Calculated properties

GeSi$_2$C$_2$Sn (11$\bar{2}$0) (P3m1, No. 156), film 7.1 angstroms in thickness; DFT (PBEsol); ionization energy: 4.40 eV